DFT results

- HfZrSi4C6 (Cm): PET-OMat-S (machine-learned potential) isotropic shear modulus μ (Hill approximation) 72.19 GPa, aggregate Young's modulus Y (VRH) 190.7 GPa, highest Γ-point phonon frequency of the simulation cell 777.6 1/cm, mixing energy relative to HfSi2C3 and ZrSi2C3 in the Imm2 structure 0.474 meV/atom, Hill-averaged Poisson ratio 0.321, aggregate compressional wave velocity VP 7.301 km s⁻¹
- Al2Ga3N4P (Imm2): PBEsol isotropic shear modulus μ (Hill approximation) 86.59 GPa, aggregate Young's modulus Y (VRH) 219.4 GPa, highest Γ-point phonon frequency of the simulation cell 703.9 1/cm, mixing energy relative to Al5N4P and Ga5N4P in the Imm2 structure 10.14 meV/atom, Hill-averaged Poisson ratio 0.267, estimated Vickers hardness (empirical correlation) 13.07 GPa
- HfZrCGe (P-6m2): MACE-MPA-0 (machine-learned potential) isotropic shear modulus μ (Hill approximation) 87.53 GPa, aggregate Young's modulus Y (VRH) 222.8 GPa, c11 273.5 GPa, c12 112.9 GPa, c13 111.0 GPa, c33 253.1 GPa
- RhCu2Al (F-43m): MACE-MPA-0 (machine-learned potential) isotropic shear modulus μ (Hill approximation) 39.22 GPa, aggregate Young's modulus Y (VRH) 108.8 GPa, c11 171.7 GPa, c12 155.2 GPa, c44 94.89 GPa, Hill-averaged Poisson ratio 0.387
- GaVO4 (I-4): PET-MAD-S 1.6 (machine-learned potential) isotropic shear modulus μ (Hill approximation) 11.82 GPa, aggregate Young's modulus Y (VRH) 25.38 GPa, c11 33.90 GPa, c12 -15.89 GPa, c13 5.79 GPa, c33 40.70 GPa
- CdLaZnIn2 (I-4m2): PET-MAD-S 1.6 (machine-learned potential) isotropic shear modulus μ (Hill approximation) 20.28 GPa, aggregate Young's modulus Y (VRH) 55.30 GPa, c11 95.26 GPa, c12 51.12 GPa, c13 51.59 GPa, c33 110.1 GPa
- K2CaSnGeS4 (Cm): r²SCAN isotropic shear modulus μ (Hill approximation) 12.30 GPa, aggregate Young's modulus Y (VRH) 32.01 GPa, highest Γ-point phonon frequency of the simulation cell 331.9 1/cm, Hill-averaged Poisson ratio 0.301, aggregate compressional wave velocity VP 3.755 km s⁻¹, transverse wave speed cT in a polycrystalline solid 2.002 km s⁻¹
- HgCd2S2Se (Imm2): PBEsol isotropic shear modulus μ (Hill approximation) 16.09 GPa, aggregate Young's modulus Y (VRH) 44.18 GPa, Hill-averaged Poisson ratio 0.373, aggregate compressional wave velocity VP 3.631 km s⁻¹, transverse wave speed cT in a polycrystalline solid 1.635 km s⁻¹
- CaRu2S6 (P-31m): r²SCAN isotropic shear modulus μ (Hill approximation) 62.42 GPa, aggregate Young's modulus Y (VRH) 155.6 GPa, c11 194.0 GPa, c12 85.99 GPa, c13 60.72 GPa, c33 137.5 GPa
- Mg2CdZnSe2S2 (Cm): SevenNet-0 (machine-learned potential) isotropic shear modulus μ (Hill approximation) 18.13 GPa, aggregate Young's modulus Y (VRH) 48.62 GPa, highest Γ-point phonon frequency of the simulation cell 298.0 1/cm, mixing energy relative to Mg2CdZnSe4 and Mg2CdZnS4 in the Cm structure 0.400 meV/atom, Hill-averaged Poisson ratio 0.341, aggregate compressional wave velocity VP 4.478 km s⁻¹
- LaAu2Sn2 (P21/m): PET-OMat-S (machine-learned potential) isotropic shear modulus μ (Hill approximation) 17.63 GPa, aggregate Young's modulus Y (VRH) 49.06 GPa, Hill-averaged Poisson ratio 0.391, aggregate compressional wave velocity VP 3.108 km s⁻¹, transverse wave speed cT in a polycrystalline solid 1.314 km s⁻¹, Debye characteristic temperature from elastic data 151.2 K
- Pt6Ge2Si (P-62m): MACE-MPA-0 (machine-learned potential) isotropic shear modulus μ (Hill approximation) 32.66 GPa, aggregate Young's modulus Y (VRH) 92.94 GPa, c11 262.8 GPa, c12 211.5 GPa, c13 174.8 GPa, c33 207.8 GPa
- Ba2SrAg (P4mm): PET-OMAD-S (machine-learned potential) isotropic shear modulus μ (Hill approximation) 8.87 GPa, aggregate Young's modulus Y (VRH) 21.80 GPa, c11 31.77 GPa, c12 4.07 GPa, c13 6.64 GPa, c33 22.93 GPa
- K2SnSeTe (P21/m): PET-OMat-S+D3(BJ) (machine-learned potential) isotropic shear modulus μ (Hill approximation) 7.75 GPa, aggregate Young's modulus Y (VRH) 19.92 GPa, highest Γ-point phonon frequency of the simulation cell 218.7 1/cm, Hill-averaged Poisson ratio 0.285, aggregate compressional wave velocity VP 2.711 km s⁻¹, transverse wave speed cT in a polycrystalline solid 1.486 km s⁻¹
- MoPt5 (Cmmm): EAM (force field) isotropic shear modulus μ (Hill approximation) 51.72 GPa, aggregate Young's modulus Y (VRH) 145.0 GPa, Hill-averaged Poisson ratio 0.402, aggregate compressional wave velocity VP 4.021 km s⁻¹, transverse wave speed cT in a polycrystalline solid 1.629 km s⁻¹, Debye characteristic temperature from elastic data 221.6 K
- BaCaCu2P2 (P-3m1): HSE06 isotropic shear modulus μ (Hill approximation) 48.34 GPa, aggregate Young's modulus Y (VRH) 117.1 GPa, c11 155.3 GPa, c12 33.93 GPa, c13 34.58 GPa, c33 101.8 GPa
- Cs2RbBi3Te2SSe3 (P1): PET-OMat-S (machine-learned potential) isotropic shear modulus μ (Hill approximation) 14.38 GPa, aggregate Young's modulus Y (VRH) 36.59 GPa, highest Γ-point phonon frequency of the simulation cell 187.7 1/cm, mixing energy relative to Cs3Bi3Te2SSe3 and Rb3Bi3Te2SSe3 in the Cm structure 1.572 meV/atom, Hill-averaged Poisson ratio 0.272, aggregate compressional wave velocity VP 2.829 km s⁻¹
- WZ AlAs: PBEsol isotropic shear modulus μ (Hill approximation) 37.98 GPa, aggregate Young's modulus Y (VRH) 96.96 GPa, ΔE relative to the ZB phase 4.69 meV/atom, Hill-averaged Poisson ratio 0.277, estimated Vickers hardness (empirical correlation) 5.735 GPa; vs measured: AlAs (F-43m): shear modulus 44 GPa, Young's modulus 116 GPa; AlAs (sphalerite, F-43m): microindentation hardness 5 GPa (50 g load); AlAs (zincblende, F-43m): Poisson's ratio 0.26
- CsGeF3 (R3c): SevenNet-0 (machine-learned potential) isotropic shear modulus μ (Hill approximation) 6.07 GPa, aggregate Young's modulus Y (VRH) 15.64 GPa, c11 20.61 GPa, c12 9.51 GPa, c13 7.72 GPa, c33 20.12 GPa
- YNiAl5 (P4/mmm): MACE-MPA-0 (machine-learned potential) isotropic shear modulus μ (Hill approximation) 75.61 GPa, aggregate Young's modulus Y (VRH) 180.8 GPa, c11 196.7 GPa, c12 37.19 GPa, c13 51.70 GPa, c33 220.8 GPa
- Zn2Sn (Fm-3m): PET-MAD-S 1.6 (machine-learned potential) isotropic shear modulus μ (Hill approximation) 10.40 GPa, aggregate Young's modulus Y (VRH) 29.47 GPa, c11 65.63 GPa, c12 55.47 GPa, c44 16.74 GPa, Hill-averaged Poisson ratio 0.416
- Ga7NAs6 (R3): PBEsol isotropic shear modulus μ (Hill approximation) 46.59 GPa, aggregate Young's modulus Y (VRH) 116.6 GPa, c11 148.4 GPa, c12 46.99 GPa, c13 38.13 GPa
- ScBiO4 (P2/c): PBEsol isotropic shear modulus μ (Hill approximation) 63.50 GPa, aggregate Young's modulus Y (VRH) 165.8 GPa, Hill-averaged Poisson ratio 0.305, aggregate compressional wave velocity VP 5.688 km s⁻¹, transverse wave speed cT in a polycrystalline solid 3.013 km s⁻¹
- TiCu2Ga (P4/mmm): PET-MAD-S 1.6 (machine-learned potential) isotropic shear modulus μ (Hill approximation) 43.34 GPa, aggregate Young's modulus Y (VRH) 116.0 GPa, energy per atom referenced to the Fm-3m structure 110.3 meV/atom, Hill-averaged Poisson ratio 0.338, aggregate compressional wave velocity VP 4.868 km s⁻¹, transverse wave speed cT in a polycrystalline solid 2.409 km s⁻¹
- Sc4C2SbTe (P-6m2): SevenNet-0 (machine-learned potential) isotropic shear modulus μ (Hill approximation) 43.55 GPa, aggregate Young's modulus Y (VRH) 110.9 GPa, c11 139.8 GPa, c12 61.05 GPa, c13 46.43 GPa, c33 146.2 GPa
- RbNaZn2Bi2 (P-3m1): PBEsol isotropic shear modulus μ (Hill approximation) 15.62 GPa, aggregate Young's modulus Y (VRH) 38.60 GPa, c11 73.24 GPa, c12 21.78 GPa, c13 12.70 GPa, c33 21.24 GPa
- Y2Sc3N5 (R3m): MACE-MPA-0 (machine-learned potential) isotropic shear modulus μ (Hill approximation) 33.05 GPa, aggregate Young's modulus Y (VRH) 91.09 GPa, c11 170.2 GPa, c12 99.61 GPa, c13 92.42 GPa, c33 214.2 GPa
- Sr2Nb2O7 (C2/m): PET-OMAD-S (machine-learned potential) isotropic shear modulus μ (Hill approximation) 23.55 GPa, aggregate Young's modulus Y (VRH) 64.47 GPa, Hill-averaged Poisson ratio 0.369, aggregate compressional wave velocity VP 5.283 km s⁻¹, transverse wave speed cT in a polycrystalline solid 2.407 km s⁻¹, Debye characteristic temperature from elastic data 310.7 K
- Ba2ZrGeO6 (Fm-3m): PBEsol isotropic shear modulus μ (Hill approximation) 103.3 GPa, aggregate Young's modulus Y (VRH) 258.1 GPa, c11 292.0 GPa, c12 111.3 GPa, c44 113.0 GPa
- CaLaNi (Cmcm): SevenNet-l3i5 (machine-learned potential) isotropic shear modulus μ (Hill approximation) 9.49 GPa, aggregate Young's modulus Y (VRH) 26.07 GPa, Hill-averaged Poisson ratio 0.374, aggregate compressional wave velocity VP 3.228 km s⁻¹, transverse wave speed cT in a polycrystalline solid 1.448 km s⁻¹, Debye characteristic temperature from elastic data 158.1 K
- TaNb5AsSb5 (Imm2): MACE-MPA-0 (machine-learned potential) isotropic shear modulus μ (Hill approximation) 68.88 GPa, aggregate Young's modulus Y (VRH) 179.5 GPa, Hill-averaged Poisson ratio 0.303, aggregate compressional wave velocity VP 5.252 km s⁻¹, transverse wave speed cT in a polycrystalline solid 2.793 km s⁻¹, Debye characteristic temperature from elastic data 337.7 K
- Y2PtO2 (I4/mmm): SevenNet-l3i5 (machine-learned potential) isotropic shear modulus μ (Hill approximation) 20.13 GPa, aggregate Young's modulus Y (VRH) 55.38 GPa, c11 144.6 GPa, c12 78.49 GPa, c13 40.20 GPa, c33 93.39 GPa